Computed values

formula & system & theory & remark & Hill bulk modulus [GPa] & Hill shear modulus [GPa] \\
\hline
Y-doped tetragonal (P42/nmc) Hf$_{0.25}$Zr$_{0.75}$O$_{2}$ with Y on 6.25% of cation sites and compensating vacancies on 1.56% of O sites & cell and ions relaxed to zero stress, single Zr$_{23}$Hf$_{7}$Y$_{2}$O$_{63}$ SQS cell & r²SCAN+rVV10 & not checked against measurements & 196 & 74 \\
anion-site S-doped P21/c monoclinic ZrO$_{2}$ at 1.56% of anion sites & Zr$_{32}$O$_{63}$S supercell, zero stress & r²SCAN+rVV10 & not checked against measurements & 171 & 95 \\
magnesium-doped Hf$_{0.75}$Zr$_{0.25}$O$_{2}$, monoclinic P21/c polymorph, 6.25% cation-site substitution, 3.12% of O sites vacant as compensation & cell and ions relaxed to zero stress, single Hf$_{23}$Zr$_{7}$Mg$_{2}$O$_{62}$ SQS cell & r²SCAN+rVV10 & not checked against measurements & 207 & 96 \\